Computed values

DFT-PBEsol run on hafnium monosulfide (HfS) (space group I41md, No. 109), (110) surface, d_slab = 17.9 Å finished: work function = 2.97 eV
DFT (LDA) run on Zr3PtPd2Zn3 (space group P-62m, No. 189), (10-10) surface, d_slab = 12.3 Å finished: work function = 3.68 eV
DFT-PBEsol run on HfPd2Cu (space group P4/mmm), (110) surface, 9.4 Å film finished: work function = 4.42 eV
DFT (r2SCAN) run on Ti2ZrMoTe8, sheet finished: work function = 5.02 eV